Computed values

tetragonal Ti3Au2In [P4/mmm, tetragonal] was studied in PET-OMat-S (machine-learned potential), where its elastic constant C44 equals 75.11 GPa, its Poisson's ratio (Hill average) equals 0.308, its longitudinal speed of sound in a polycrystal equals 4.243 km/s, its transverse speed of sound in a polycrystal equals 2.235 km/s and its elastic Debye temperature equals 284.9 K.
Within BLYP, rhombohedral ordered Ga0.6In0.4 [R-3m, rhombohedral] (remark: doubtful: it includes the strain energy of another functional's geometry) is found to have an energy of formation of 0.14 eV per atom.
Within r²SCAN, orthorhombic HfTe3Se [Ama2, orthorhombic] is found to have a volume of 30.5 Å³ per atom.
Within r²SCAN, rhombohedral V3Cr3RhGa [R3, rhombohedral] (fixed V3Mo3RhGa cell) (remark: doubtful) is found to have a mean distance to the nearest neighbour of 2.485 Å and a mean distance from the Cr site to its 14 nearest neighbours of 2.820 Å.
tetragonal Ba3ZnN2O [P4/mmm, tetragonal] was studied in GGA-PBEsol, where its volume equals 21.6 Å³ per atom.
Within DD-PBE0, β-GaS [P63/mmc] (at 4 GPa) is found to have a calculated band gap of 2.05 eV. Measurements on GaS (P63/mmc) at ambient pressure find a band gap of 2.5 eV.
Within MS-B86bl, Fe4NiGa2 [R-3m] (-1.5% biaxial strain in the (0001) plane) is found to have a density of states within about 0.2 eV of the Fermi level of 0.479 states/eV per atom, a spin polarisation near the Fermi level of 2.28 % and a largest spin moment on one atom of 2.312 μB.
monoclinic MgBePbGeAs4 [C2, monoclinic] was studied in PET-MAD-S 1.6+D3(BJ) (machine-learned potential), where its energy of formation equals -0.20 eV per atom.
Within revPBE0, monoclinic Ca2GeS4 [P2_1/m, monoclinic] (-1.2% uniaxial strain parallel to [001]) is found to have a calculated smallest direct gap of 4.164 eV.
Within HSE, orthorhombic Zn2CuGaSe4 [Amm2, orthorhombic] is found to have a calculated band gap of 0.18 eV.
monoclinic Mg2PbZnS4 [Pm, monoclinic] was studied in DD-r2SCANH, where its calculated smallest direct gap equals 3.156 eV and its median energy of the optical transitions equals 6.780 eV.
Within GGA-PBEsol, delafossite AgInO2 (under biaxial strain of -1% in the (11-20) plane) is found to have an energy relative to the unstrained cell of 2.533 meV/atom and a mean in-plane stress, positive in tension of -2.619 GPa.
K3AlF6 [Fm-3m] (-2% biaxial strain in the (001) plane) was studied in GW (G₀W₀@r2SCAN), where its calculated band gap equals 10.74 eV.
CrNi2Al [Fm-3m] was studied in GGA-PBEsol, where its net moment equals 0.79 μB per atom.
orthorhombic MgTa2S4 [Imm2, orthorhombic] was studied in GGA-PBEsol, where its energy of formation equals -1.27 eV per atom.
cubic Zr3InN [Pm-3m, cubic] (-3% uniaxial strain parallel to [001]) was studied in GGA-PBEsol, where its uniaxial stress, positive in tension equals -2.951 GPa.
tetragonal VCuCd2 [P4/mmm, tetragonal] was studied in LAK, where its volume equals 18.5 Å³ per atom.
Within GGA-PBEsol, monoclinic ordered Hf0.5Ti1.5Si0.25Ge0.75 [C2, monoclinic] is found to have a density of states within about 0.4 eV of the Fermi level of 0.620 states/eV per atom.
trigonal CsYCdCl6 [P312, trigonal] was studied in r²SCAN, where its density equals 2.859 g/cm³, its mean distance to the nearest neighbour equals 2.741 Å, its lattice constant a equals 6.893 Å, its lattice constant c equals 7.719 Å and its mean distance from the Y site to its 6 nearest neighbours equals 2.648 Å.
SrYMg4Pd2 [Amm2] was studied in GGA-PBEsol, where its energy of formation equals -0.46 eV per atom.
orthorhombic AsO2 [Pmna, orthorhombic] (pressure: 6 GPa) was studied in HSE06+D3(BJ), where its density of states within about 0.4 eV of the Fermi level equals 0.007 states/eV per atom.
Within HSE06+D3, CdI2-type HfS2 (-1% uniaxial strain parallel to [0001]) is found to have a mean transverse strain of 0.028 %.
Within r²SCAN, tetragonal PbB2S4 [I422, tetragonal] is found to have an energy of formation of -0.56 eV per atom.
rhombohedral ordered Cd0.4Hg0.2Zn0.4Te [R3m, rhombohedral] (R3m configuration, 30% heteroatomic pairs) was studied in HSE, where its calculated band gap equals 1.13 eV.